First-principles data

formula & system & functional & remark & result \\
\hline
MoF6 over Ru(0001) partly covered by a (2×2) O adlayer of one-quarter monolayer in hcp threefold hollows & molecular adsorbate, areal density 0.99 nm⁻² & rev-vdW-DF2 & partly dissociated, with a bond stretched by over 18% & shortest bond from adsorbate Mo to surface O 2.13 Å \\
Mo(NtBu)2(NMe2)2 adsorbed on Mo(110), with half a layer of O in threefold hollows (2×1) & coverage 0.55 per nm², intact & rev-vdW-DF2 & - & shortest bond from adsorbate Mo to surface O 2.26 Å \\
Mo(NtBu)2(NMe2)2 adsorbed on hydroxylated anatase TiO2(001), with 4.7 terminal OH per nm² & molecular adsorbate, areal density 0.39 nm⁻² & r²SCAN+rVV10 & the real surface's reconstruction is left out & shortest bond from adsorbate Mo to surface O 2.21 Å; shortest bond from adsorbate N to surface Ti 2.17 Å; largest change in Mo-N bond length on adsorption 0.156 Å; largest change in C-N bond length on adsorption 0.027 Å \\